First-principles data

When YTi$_{2}$Ge$_{4}$ (No. 71) (with the lattice vectors of YSc$_{2}$Ge$_{4}$) is calculated with PBEsol, the density of states within about 0.2 eV of the Fermi level is 0.638 states/eV per atom. When Pt$_{3}$Te$_{2}$ (No. 155) (biaxial ε$_{∥}$ = -1.5%, (11$\bar{2}$0) plane) is calculated with PBEsol, the volume is 20.5 Å³ per atom. When RaPtCl$_{6}$ (No. 166) is calculated with HSE06, the lattice constant a is 9.702 Å, the lattice constant c is 8.148 Å, the density is 4.754 g/cm³, the mean distance to the nearest neighbour is 2.440 Å, the shortest distance from Pt to its first shell of neighbours is 2.319 Å and the longest distance from Pt to its first shell of neighbours is 2.319 Å. When Sr$_{2}$NiCu (No. 194) is calculated with PBEsol (remark: without LO-TO splitting), the highest zone-center phonon is 212 cm⁻¹. When SrPtSn$_{3}$ (No. 107) is calculated with r2SCAN, the formation energy is -0.65 eV per atom. When Li2TeS4 (I-42m) is calculated with DD-RSH-CAM, the calculated band gap is 3.41 eV. We ran r2SCAN+rVV10 on Pb3STeSe (C2/m) (-2.4% biaxial strain in the (100) plane) and found that its calculated smallest direct gap is 0.641 eV. We ran r2SCAN on InPbSb (No. 186) (biaxial ε$_{∥}$ = -1.5%, (0001) plane) and found that its volume is 31.3 Å³ per atom. We ran N12 on CdHgZn$_{2}$S$_{4}$ (No. 42) and found that its energy relative to the I-4 order is 10.75 meV/atom. When HfIr$_{2}$Cu (No. 123) is calculated with HSE06, the calculated band gap is 0.00 eV. When Cr2PtPdNi2 (P4/mmm) is calculated with r2SCAN+SOC (remark: not the ground state; doubtful), the density of states within about 0.2 eV of the Fermi level is 1.016 states/eV per atom. We ran r2SCAN on Ba8Sn3GeP8 (P1) (-0.8% biaxial strain in the (001) plane) and found that its volume is 31.2 Å³ per atom.